Computed values

MS2 predicts that NaGeP (No. 160) has a theoretical band gap Eg of 1.0 eV. AM05 gives Nb4CuIn (No. 97) a density of states within about 0.2 eV of the Fermi energy of 0.859 states/eV per atom. DFT-r2SCAN gives monoclinic fergusonite LuNbO4 a V/N of 12 A^3/atom. DFT (LDA) gives CaAlSb (I4/mmm) a ΔHf of -0.6 eV/atom. DFT-r2SCAN gives Mg3ZnS4 (No. 121) a static εr of 7. DFT-PBEsol gives Ag7Sn (Fm-3m) (+1.5% biaxial strain in the (111) plane, other dimensions held) (remark: without LO-TO splitting) a highest Γ-point phonon frequency of 163 1/cm. EAM (force field) gives Mg3Zr2TiPd6 (No. 71) a V/N of 18 A^3/atom. HSE06+D3(BJ) gives C4O6 (P21/c) (at 4 GPa) a V/N of 10 A^3/atom. DFT-r2SCAN predicts that β-ZrMo2O8 (-0.75% [001] uniaxial strain) has a lowest zone-center optical phonon frequency (negative if imaginary) of 66.61 1/cm, an average ε∞ of 4.563 and an isotropically averaged refractive index n(λ → ∞) of 2.136. DFT-HSE06 gives SrZrN2 (P4/nmm) a theoretical minimum direct band gap of 2.316 eV. DFT-r2SCAN predicts that CdGaSbSe (No. 160) (-1% isotropic strain within the (0001) plane) has an energy relative to the unstrained structure of 2.148 meV atom⁻¹ and a half-trace of the in-plane stress tensor (compression negative) of -1.097 GPa. DFT-r2SCAN gives Al7P2As2Sb3 (No. 160) (remark: without LO-TO splitting) a highest Γ-point phonon frequency of 443 1/cm. DFT-r2SCAN predicts that ScCo3B (No. 221) has a magnetic moment of 0.2 μ_B/atom. DFT-r2SCAN gives Ti4N3 (No. 139) an electron-phonon resistivity at 300 K of 41 μΩ-cm. OFR2 gives Co2Si (No. 225) a density of states within about 0.2 eV of the Fermi energy of 1.390 states/eV per atom, an average Fermi velocity of 3.066 10⁵ m/s, a spin polarisation near the Fermi level of -29.85 % and a maximum spin magnetic moment on a single atom of 0.191 μ_B. optB88-vdW predicts that NbMo5 (No. 65) (same cell size and shape as VMo5) has a theoretical band gap Eg of 0.0 eV. TM predicts that RuNi2AgAl4 (P4/mmm) has a ΔHf of -0.5 eV/atom. SevenNet-l3i5 (machine-learned potential) predicts that K3In2GaO6 (No. 12) has a bulk modulus of 86 GPa. PET-OMat-S (machine-learned potential) predicts that Cu2Ge (Fm-3m) has a V/N of 15 A^3/atom. DFT-PBEsol predicts that BaSrI2Br2 (Pmn21) has a theoretical band gap Eg of 3.3 eV. DFT-HSE06 gives Nd2PtPdP2 (No. 187) (same cell size and shape as La2PtPdP2) a magnetic moment of 1.0 μ_B/atom. DFT-PBEsol predicts that VMnAl2 (No. 216) (-2% [110] uniaxial strain) (remark: without LO-TO splitting) has a highest Γ-point phonon frequency of 429 1/cm. PET-OMat-S (machine-learned potential) predicts that Pt3Cd (P-6m2) has a lowest zone-center optical phonon frequency (negative if imaginary) of 42.71 1/cm. OFR2 predicts that MgPtH4 (No. 71) has a density of states within about 0.2 eV of the Fermi energy of 0.010 states/eV per atom. DFT-r2SCAN gives Sr4ZnCdBi4 (No. 8) (+2.4% isotropic strain within the (001) plane) a lowest zone-center optical phonon frequency (negative if imaginary) of 42.35 1/cm. PET-MAD-S 1.6 (machine-learned potential) predicts that ZrTaAlC (No. 164) has a V/N of 16 A^3/atom. DFT-r2SCAN gives GaAl4Sb3As2 (R3m) a V/N of 27 A^3/atom. DFT-HSE06 gives HfPt2Au (No. 139) (+1% equibiaxial strain in (001), other strain components zero) (remark: without LO-TO splitting) a highest Γ-point phonon frequency of 143 1/cm. DFT-HSE06 gives HfNiCuIn (No. 216) (-3% equibiaxial strain in (001), other strain components zero) (remark: without LO-TO splitting) a highest Γ-point phonon frequency of 205 1/cm. DFT (LDA) gives NaIF2 (No. 194) a ΔHf of -2.0 eV/atom. DFT-r2SCAN predicts that ScNbO4 (No. 15) has a mean bond length at the Nb site for 4-fold coordination of 1.890 Å. vdW-DF-cx predicts that AgRhS2 (No. 164) (remark: doubtful: the gap is so narrow that the bands may be crossed or inverted) has a theoretical band gap Eg of 0.1 eV.